DFT results

SrLaZn2Si2 in P-3m1, (11-20) surface, 4.2 Å film | TASK | average DOS within approximately ±0.2 eV of the Fermi level 0.771 states/eV per atom